First-principles data

monoclinic Ni3Ir8 (space group C2/m, No. 12) | r2SCAN meta-GGA (remark: the magnetic order is undecided) | magnetic moment: 0.3 μB/atom
tetragonal ordered BeTe0.5Se0.5 (space group I-42d, No. 122) | r2SCAN meta-GGA | magnetic moment: 0.0 μB/atom